AlN, Sb replacing N (SbN), charge +1, spin 1/2, about C3v symmetry, nucleus: N with 4 Al at 1.87 to 1.90 Å, 3.07 Å from the atom with the most spin, mean of 3 alike by HSE06 => isotropic ¹⁴N hyperfine coupling a 13.1 MHz, axial ¹⁴N hyperfine coupling b (A∥ = a + 2b) 3.92 MHz, quadrupole coupling eQVzz/h of ¹⁴N 0.41 MHz, field-gradient asymmetry η 0.23, net spin on the atom (in its Voronoi cell) 0.076 electrons, net s spin on the atom (in its PAW sphere) 0.005 electrons